[DFT-PBEsol] Pb6SSe2Te3 (P3m1), antimony atom occupying a lead lattice site (site 1 of 6), site fraction 1/18: computed gap between filled and empty levels = 0.000 eV
[DFT-r2SCAN] scheelite-type ZrSiO4, gold atom occupying a zirconium lattice site, x_Au = 25%: computed widest gap near the Fermi level = 3.080 eV, computed gap between filled and empty levels = 0.342 eV; vs expt.: undoped ZrSiO4 (amorphous): band gap 6.0 eV